Al1 Sr5 Zn4 (space group P4/mmm)
functional: r²SCAN
density of states within about 0.2 eV of the Fermi energy: 0.638 states/eV per atom